With r2SCAN on HSE06 geometries, we obtain for P on Si's site next to interstitial C in 4H-SiC (P63mc) (4H polytype, charge 0, spin 1/2, on the hexagonal site of Si, about Cs symmetry, nucleus: C with 4 Si at 1.85 to 1.91 Å, 2.67 Å from the atom with the most spin, mean of 2 alike) (remark: in a test radical the isotropic part was over 25% off the all-electron value) an isotropic ¹³C hyperfine coupling constant of 21.7 MHz and a dipolar part of the ¹³C hyperfine interaction, (A∥ − A_iso)/2 of 2.53 MHz.